DFT results

Crystal  Space group  System  Method  Remark  Result
AuZr₃C  #63  -  PBEsol  -  density of states within about 0.4 eV of the Fermi energy 0.668 states/eV per atom
VMnRuZn  F-43m  -  GAM  doubtful  density of states within about 0.4 eV of the Fermi energy 0.693 states/eV per atom; spin polarization around the Fermi energy -49.70 %; max. atomic spin moment ms 3.010 μ_B
niobium digermanide  #153  Mn substituting for Nb (MnNb), 1 in 9  r2SCAN  -  density of states within about 0.4 eV of the Fermi energy 0.343 states/eV per atom; spin polarization around the Fermi energy 5.98 %; max. atomic spin moment ms 3.628 μ_B
Nb₃HfCa₄N₈  #166  O substituting for N (ON) (next to 3 Ca and 3 Nb), 12.5% O  PBEsol  -  density of states within about 0.4 eV of the Fermi energy 0.321 states/eV per atom
Al₁₁RhCa  #2  neutral vacant Al site (VAl) (next to 9 Al, 2 Ca and 1 Rh), 26-atom cell  r2SCAN  -  density of states within about 0.4 eV of the Fermi energy 0.350 states/eV per atom
HfNbPtS6  P3m1  neutral S-on-Hf antisite, 36-atom cell  HSE06+D3(BJ)  -  density of states within about 0.4 eV of the Fermi energy 0.184 states/eV per atom
TiSSe  #36  -  optB86b-vdW  -  density of states within about 0.4 eV of the Fermi energy 0.353 states/eV per atom
Ru2B3  P63/mmc  Sc substituting for Ru, 1 in 16  r2SCAN  -  density of states within about 0.4 eV of the Fermi energy 0.227 states/eV per atom